RPBE//rev-vdW-DF2 run on reaction Rh(MeCp)(chd)* → Rh(chd)* + (MeCp)* on Rh(100), chd: 1,3-cyclohexadiene (remark: this method puts whole depositions too far uphill; an adsorbed state has a lower form, perhaps behind a barrier) finished: surface reaction energy ΔE, each adsorbate in its own cell = -1.94 eV
optB88-vdW//rev-vdW-DF2 run on SiF3N(CH3)2* → SiF2N(CH3)2* + F* on Co/Si-terminated CoSi2(110) (remark: not checked against measurements) finished: surface reaction energy ΔE, each adsorbate in its own cell = -0.48 eV
r2SCAN+rVV10//rev-vdW-DF2 run on conversion of adsorbed Mo((CH3)3CN)2(N(CH3)2)2 into Mo((CH3)3CN)2(CH3NCH2)(N(CH3)2)* plus adsorbed H on Mo(110), CN precoverage 4.6 nm⁻², slab area 1.75 × 10⁻¹⁴ cm² per cell (remark: this method puts whole depositions too far uphill; the surface itself rearranges; the layer rearranges into a higher form than its reference, and a lower one may exist) finished: surface reaction energy ΔE, each adsorbate in its own cell = -0.60 eV
r2SCAN+rVV10//rev-vdW-DF2 run on MoBr4* + H* -> MoBr3* + HBr* step on the Si-terminated Mo5Si3(110) slab (remark: this method puts whole depositions too far uphill) finished: surface reaction energy ΔE, each adsorbate in its own cell = -0.14 eV
optB88-vdW//rev-vdW-DF2 run on the reaction Pt(CH3)3(Cp)* → Pt(CH2)(CH3)2(Cp)* + H* on Pt(111) (remark: this method puts whole depositions too far uphill; an adsorbate's ring lies on the surface, and has nearly left its metal) finished: surface reaction energy ΔE, each adsorbate in its own cell = -1.47 eV
optB88-vdW//rev-vdW-DF2 run on the reaction Ti(N(CH3)2)3(Cp)* → Ti(N(CH3)2)2(Cp)* + N(CH3)2* on N/Ti-terminated TiN(100) (remark: this method puts whole depositions too far uphill) finished: surface reaction energy ΔE, each adsorbate in its own cell = -1.39 eV
r2SCAN+rVV10//rev-vdW-DF2 run on splitting of COOH* into CO* and OH* on the NiAl(100) surface with aluminum as the outermost layer (remark: not checked against measurements) finished: surface reaction energy ΔE, each adsorbate in its own cell = -1.48 eV
optB88-vdW//rev-vdW-DF2 run on decomposition of surface-bound cyclo[CH(SiCl)CHCHCHCH] to surface cyclopentadienyl and surface SiCl on Ti5Si3(0001) terminated by both Si and Ti (remark: not checked against measurements; the program warned about an electronic state) finished: surface reaction energy ΔE, each adsorbate in its own cell = -1.07 eV